Co$_{5}$PdTe$_{12}$ (C2/m, No. 12) was studied in r2SCAN+rVV10, where its tellurium 5p occupation number per atom equals 4.1 and its centroid of the occupied Te 5p PDOS (E$_{F}$ = 0) equals -3.25 eV. Cu$_{2}$Mo$_{3}$Se$_{4}$ (P$\bar{1}$, No. 2) was studied in r2SCAN meta-GGA, where its copper 3d occupation number per atom equals 9.7, its centroid of the occupied Cu 3d PDOS (E$_{F}$ = 0) equals -2.24 eV, its molybdenum 4d occupation number per atom equals 5.2, its centroid of the occupied Mo 4d PDOS (E$_{F}$ = 0) equals -2.33 eV, its selenium 4p occupation number per atom equals 4.5 and its centroid of the occupied Se 4p PDOS (E$_{F}$ = 0) equals -3.46 eV. Within r2SCAN meta-GGA, ZrCu$_{7}$In$_{5}$ (Imm2, No. 44) is found to have an indium 5p occupation number per atom of 2.4 and a centroid of the occupied In 5p PDOS (E$_{F}$ = 0) of -3.64 eV. K$_{2}$HgZn$_{2}$Se$_{4}$ (C2/m, No. 12) was studied in r2SCAN+rVV10, where its selenium 4p occupation number per atom equals 5.2 and its barycentre of the filled part of the Se 4p band referenced to the valence band edge E$_{v}$ equals -2.55 eV. Ba(SCN)Cl·H$_{2}$O (Pnma, No. 62) was studied in r2SCAN+rVV10, where its barium 5p occupation number per atom equals 6.0, its barycentre of the filled part of the Ba 5p band referenced to the valence band edge E$_{v}$ equals -10.59 eV, its carbon 2p occupation number per atom equals 2.1, its barycentre of the filled part of the C 2p band referenced to the valence band edge E$_{v}$ equals -3.44 eV, its oxygen 2p occupation number per atom equals 5.1 and its barycentre of the filled part of the O 2p band referenced to the valence band edge E$_{v}$ equals -3.84 eV. Sc$_{3}$ZrO (P4/mmm, No. 123) was studied in r2SCAN meta-GGA, where its scandium 3d occupation number per atom equals 1.8, its centroid of the occupied Sc 3d PDOS (E$_{F}$ = 0) equals -1.51 eV, its zirconium 4d occupation number per atom equals 3.2, its centroid of the occupied Zr 4d PDOS (E$_{F}$ = 0) equals -1.22 eV, its oxygen 2p occupation number per atom equals 5.0 and its centroid of the occupied O 2p PDOS (E$_{F}$ = 0) equals -6.14 eV. In$_{6}$Se$_{7}$ (P2$_{1}$/m, No. 11) was studied in r2SCAN+rVV10, where its indium 5s occupation number per atom equals 1.2, its centroid of the occupied In 5s PDOS (E$_{F}$ = 0) equals -5.43 eV, its indium 5p occupation number per atom equals 1.5, its selenium 4p occupation number per atom equals 4.5 and its centroid of the occupied Se 4p PDOS (E$_{F}$ = 0) equals -3.11 eV. Within r2SCAN+rVV10, Ba$_{2}$AgP$_{3}$ (Fmmm, No. 69) is found to have a barium 5p occupation number per atom of 6.0, a centroid of the occupied Ba 5p PDOS (E$_{F}$ = 0) of -13.30 eV, a silver 4d occupation number per atom of 9.7, a centroid of the occupied Ag 4d PDOS (E$_{F}$ = 0) of -5.27 eV, a phosphorus 3p occupation number per atom of 4.2 and a centroid of the occupied P 3p PDOS (E$_{F}$ = 0) of -2.53 eV. Within r2SCAN+rVV10, C7H20ClO2PSi2 (P-1) is found to have a hydrogen 1s occupation number per atom of 0.8, a barycentre of the filled part of the H 1s band referenced to the valence band edge E$_{v}$ of -4.92 eV, a silicon 3p occupation number per atom of 1.9, a barycentre of the filled part of the Si 3p band referenced to the valence band edge E$_{v}$ of -3.13 eV, a carbon 2p occupation number per atom of 3.7 and a barycentre of the filled part of the C 2p band referenced to the valence band edge E$_{v}$ of -2.51 eV. ScIr$_{5}$Ga$_{4}$ (P4/mmm, No. 123) was studied in r2SCAN meta-GGA, where its gallium 4p occupation number per atom equals 2.2 and its centroid of the occupied Ga 4p PDOS (E$_{F}$ = 0) equals -5.16 eV. C$_{30}$H$_{24}$CoN$_{4}$O$_{8}$ (P$\bar{1}$, No. 2) was studied in r2SCAN+rVV10, where its nitrogen 2p occupation number per atom equals 3.3, its barycentre of the filled part of the N 2p band referenced to the valence band edge E$_{v}$ equals -5.91 eV, its hydrogen 1s occupation number per atom equals 0.6, its barycentre of the filled part of the H 1s band referenced to the valence band edge E$_{v}$ equals -7.03 eV, its cobalt 3d occupation number per atom equals 7.2 and its barycentre of the filled part of the Co 3d band referenced to the valence band edge E$_{v}$ equals -1.79 eV. C$_{12}$H$_{14}$ClN$_{3}$ (P$\bar{1}$, No. 2) was studied in r2SCAN+rVV10, where its chlorine 3p occupation number per atom equals 5.1 and its barycentre of the filled part of the Cl 3p band referenced to the valence band edge E$_{v}$ equals -4.34 eV.